{"formula": "α-Sr2VO4", "sg": "I4/mmm, tetragonal", "case": "(100) surface plane, 5.7 Å film", "xc": "PBEsol", "near-Fermi-level density of states (DOS, window half-width ≈ 0.2 eV) [states/eV per atom]": 0.382, "spin polarization near the Fermi level [%]": 67.52, "maximum site-projected spin moment [Bohr magnetons]": 1.184}
{"formula": "ZrPdSi", "sg": "P31m", "case": "Al substituting for Si (next to 6 Pd and 3 Zr), 1 in 9", "xc": "PBEsol", "near-Fermi-level density of states (DOS, window half-width ≈ 0.4 eV) [states/eV per atom]": 0.513}
{"formula": "β-cristobalite silica", "sg": "I-42d, tetragonal", "case": "Fe-on-Si substitution, 1 in 8", "xc": "PBEsol", "total spin moment m_s of the cell [Bohr magnetons]": 4, "maximum site-projected spin moment [Bohr magnetons]": 2.871}
{"formula": "Hf4Zr4Ir4CoNi3", "sg": "P-43m, cubic", "xc": "HSE06", "calculated bandgap energy [eV]": 0.00}
{"formula": "Si4CGe3", "sg": "P-4m2", "case": "P substituting for Ge (site 1 of 2), 1 in 12", "xc": "GFN1-xTB (tight binding)", "near-Fermi-level density of states (DOS, window half-width ≈ 0.4 eV) [states/eV per atom]": 0.174}
{"formula": "LaRuIn4", "sg": "Pmma, orthorhombic", "case": "(001) surface plane, 7.4 Å film", "xc": "HSE06", "electron work function [eV]": 3.48}
{"formula": "Ti2Sn3Se10", "sg": "C2/m, monoclinic", "case": "atomically thin sheet, 2 layers", "xc": "r²SCAN+D3(BJ)", "electron work function [eV]": 5.99}
{"formula": "YAlCO", "sg": "R-3m, rhombohedral", "case": "(11-20) surface plane, 8.6 Å film", "xc": "PBEsol", "CBM depth below vacuum [eV]": 2.62}
{"formula": "Pd2Au3Sn2", "sg": "C2/m, monoclinic", "case": "(110) surface plane, 9.8 Å film", "xc": "WC", "calculated bandgap energy [eV]": 0.00}
{"formula": "RuNi2Cu", "sg": "R3m", "xc": "PET-OMat-S (machine-learned potential)", "softest optical mode frequency at q = 0 (negative if unstable) [cm-1]": 89.73}
{"formula": "LaNiRuGe2", "sg": "I-4m2, tetragonal", "case": "(100) surface plane, 8.1 Å film", "xc": "HSE06", "remark": "doubtful: it includes the strain energy of another functional's geometry", "γ_surf [J m-2]": 1.49}
{"formula": "Pd4Ni2Pt3", "sg": "Fmm2", "xc": "HISS", "calculated bandgap energy [eV]": 0.00}